DFT results

Within HSE06 on r²SCAN geometries, an In atom (bonded to 6 O; 3.57 Å from the defect) at an O vacancy (charge +2; the missing O was bonded to 1 In and 2 Ga; nearest metals Ga at 2.1 Å, Ga at 2.2 Å, In at 2.8 Å, In at 3.4 Å and In at 3.5 Å) in a-InGaZnO (In:Ga:Zn = 3:1:1) (remark: such values missed their lab check, which had only other elements; a learned potential made the glass; the sign means little, as η is near 1) is found to have a ¹¹⁵In quadrupole coupling C_Q (eQV_zz/h) of 180 MHz.

An In atom (bonded to 6 O; 2.63 Å from the defect) at interstitial H (charge -1; as a hydroxyl; nearest metals In at 2.6 Å, In at 2.6 Å, In at 2.8 Å, In at 2.9 Å and In at 3.3 Å) in amorphous In-Ga oxide (In:Ga = 2:1) was studied in HSE06 on r²SCAN geometries (remark: such values missed their lab check, which had only other elements; a learned potential made the glass; metals trap two of the electrons, and in HSE06 such forms are almost never as stable as charge +1), where its ¹¹⁵In quadrupole coupling C_Q (eQV_zz/h) equals 246 MHz.